{"formula": "V2PbO7", "sg": "R-3", "xc": "r2SCAN+U, harmonic", "lowest optical phonon at Γ (negative if imaginary) by r2SCAN+U [cm⁻¹]": 105, "highest phonon at Γ without the LO shift by r2SCAN+U [cm⁻¹]": 955, "lowest phonon among the waves that double the cell (negative if imaginary) by r2SCAN+U [cm⁻¹]": 25, "most imaginary phonon (negative, or 0 if there is none) by r2SCAN+U [cm⁻¹]": 0, "top of the phonon spectrum by r2SCAN+U [cm⁻¹]": 1026, "mean phonon frequency by r2SCAN+U [cm⁻¹]": 386}